Crystal  Symmetry  Method  Result
trigonal Fr<sub>2</sub>Pb<sub>2</sub>Ge<sub>2</sub>O<sub>7</sub>  P-3m1  r2SCAN + SOC  valence spin splitting 0.00 meV; valence spin splitting coefficient α 0.00 eV Å; conduction spin splitting 0.00 meV; conduction spin splitting coefficient α 0.00 eV Å
orthorhombic LaCeTaN<sub>4</sub>  Cmcm  DFT-r2SCAN  electron effective mass 0.37 m_e
cubic Ba<sub>2</sub>NiSbO<sub>6</sub>  Fm-3m  DFT-HSE06  computed gap of one spin 3.16 eV
hexagonal BaEuCd<sub>4</sub>  P6/mmm  DFT-r2SCAN  resistivity times mean free path along worst axis 34.5 ×10⁻¹⁶ Ω m²
TlCr2V3S8  Cm  DFT-r2SCAN  electron mass (along b) 8.0 m_e; electron mass (at 7° from a) 19 m_e; electron mass (at 7° from the normal to the ab plane) 46 m_e
Pb5Al3F19  I4cm  DFT-r2SCAN  elastic constant (C11) 101 GPa; elastic constant (C12) 35.6 GPa; elastic constant (C13) 19.0 GPa; elastic constant (C33) 55.4 GPa; elastic constant (C44) 15.2 GPa; elastic constant (C66) 27.9 GPa
orthorhombic TmYAg<sub>2</sub>Te<sub>4</sub>  Cmm2  r2SCAN+rVV10  electron density of states mass 1.0 m_e; effective density of conduction states at 300 K 2.5e+19 per cm³; distance to the next conduction band 0.09 eV; hole mass 0.43 m_e; hole density of states mass 0.42 m_e; effective density of valence states at 300 K 6.9e+18 per cm³
orthorhombic Cr<sub>3</sub>RhIr<sub>2</sub>  Imma  DFT-r2SCAN  electrons per atom (filled shells, Cr 3d) 4.9; band centre from the Fermi level (filled shells, Cr 3d) -2.02 eV; electrons per atom (filled shells, Rh 4d) 8.3; band centre from the Fermi level (filled shells, Rh 4d) -2.84 eV; electrons per atom (filled shells, Ir 5d) 7.9; band centre from the Fermi level (filled shells, Ir 5d) -3.23 eV